Crystal  Symmetry  System  Theory  Remark  Result
PtNiGa  C2/m, no. 12  -  optPBE-vdW  -  density of states within about 0.2 eV of the Fermi level 0.432 states/eV per atom
Ba4Rh2AuZn  P-6m2  -  hybrid DFT (HSE06)  -  density of states within about 0.2 eV of the Fermi level 0.628 states/eV per atom
Y$_{2}$ZrAs$_{3}$  I4/mmm, no. 139  -  HSEsol  -  density of states within about 0.2 eV of the Fermi level 0.241 states/eV per atom
FeNi$_{2}$  -  slab model of the (001) surface, about 9 Å thick, with platinum in place of the outermost iron  DFT (r2SCAN)  -  density of states within about 0.2 eV of the Fermi level 0.797 states/eV per atom; spin polarisation near the Fermi level -60.55 %; largest spin moment on one atom 3.149 μB
ZrTa$_{3}$Al$_{2}$C$_{2}$  P3m1, no. 156  (11$\bar{2}$0) face, 4.7 Å thick film  DFT (r2SCAN)  -  density of states within about 0.2 eV of the Fermi level 0.556 states/eV per atom
V3CoNi2Si3  P3m1  (11-20) surface, 5.6 Å film  DFT (PBEsol)  -  density of states within about 0.2 eV of the Fermi level 0.972 states/eV per atom
YMnSiN  -  slab model of the (100) surface, thickness t ≈ 7 Å (ordered-cell indices), Fe substitution at the outermost Mn sites  DFT (PBEsol)  -  density of states within about 0.2 eV of the Fermi level 0.457 states/eV per atom; spin polarisation near the Fermi level -14.76 %; largest spin moment on one atom 1.726 μB
Ga$_{3}$NAsSb  Imm2, no. 44  (010) face, 5.9 Å thick film  DFT (r2SCAN)  doubtful: the k-mesh, or the interpolation on it, may be too coarse  density of states within about 0.2 eV of the Fermi level 0.164 states/eV per atom
TaNb$_{2}$Mo$_{3}$  P4/mmm, no. 123  -  v2-sregTM  -  density of states within about 0.2 eV of the Fermi level 0.618 states/eV per atom
IrO$_{3}$  R$\bar{3}$c, no. 167  -  vdW-DF2  -  density of states within about 0.2 eV of the Fermi level 0.485 states/eV per atom
ThCr2Si2-type SrRh$_{2}$As$_{2}$  -  (101) face, 19.1 Å thick film  DFT (LDA)  -  density of states within about 0.2 eV of the Fermi level 0.535 states/eV per atom
Ca$_{4}$Zn$_{3}$In  I4/mmm, no. 139  (100) face, 13.0 Å thick film  r2SCAN+D3(BJ)-ATM  -  density of states within about 0.2 eV of the Fermi level 0.642 states/eV per atom
CaLaZn  I4mm, no. 107  (100) face, 5.4 Å thick film  DFT (PBEsol)  -  density of states within about 0.2 eV of the Fermi level 0.932 states/eV per atom
LaAuGe  -  slab model of the (11$\bar{2}$0) surface, thickness t ≈ 9 Å (ordered-cell indices), Ag substitution at the outermost Au sites  DFT (PBEsol)  -  density of states within about 0.2 eV of the Fermi level 0.696 states/eV per atom
SnAu  -  (110) film, about 15 Å thick, with In for the outermost Sn  HLE17  -  density of states within about 0.2 eV of the Fermi level 0.373 states/eV per atom
Co$_{6}$Al$_{5}$Ge  Cmmm, no. 65  (010) face, 6.0 Å thick film  hybrid DFT (HSE06)  -  density of states within about 0.2 eV of the Fermi level 0.322 states/eV per atom; spin polarisation near the Fermi level 6.54 %; largest spin moment on one atom 1.335 μB
TaNb$_{8}$  I4/mmm, no. 139  (100) face, 9.8 Å thick film  hybrid DFT (HSE06)  -  density of states within about 0.2 eV of the Fermi level 0.640 states/eV per atom
Zr$_{4}$N$_{3}$  I4/mmm, no. 139  (100) face, 6.8 Å thick film  HSEsol  -  density of states within about 0.2 eV of the Fermi level 0.358 states/eV per atom
Hf$_{4}$NO  P2$_{1}$/c, no. 14  (001) face, 14.0 Å thick film  HISS  -  density of states within about 0.2 eV of the Fermi level 0.473 states/eV per atom
ZrTiZnGa  I-4m2  -  DFT (r2SCAN)  -  density of states within about 0.2 eV of the Fermi level 0.743 states/eV per atom; mean Fermi velocity 3.200 10⁵ m/s
RhCoZnAl  F-43m  (110) surface, 8.2 Å film  hybrid DFT (HSE06)  -  density of states within about 0.2 eV of the Fermi level 0.317 states/eV per atom; largest spin moment on one atom 1.887 μB
Hf2MoRu  P4/mmm  (110) surface, 6.8 Å film  r2SCAN+SOC  -  density of states within about 0.2 eV of the Fermi level 1.230 states/eV per atom
AuCu$_{3}$In  Imma, no. 74  (001) face, 6.4 Å thick film  DFT (PBEsol)  -  density of states within about 0.2 eV of the Fermi level 0.299 states/eV per atom
LaScIn  P4/nmm, no. 129  -  DFT (r2SCAN)  -  density of states within about 0.2 eV of the Fermi level 1.487 states/eV per atom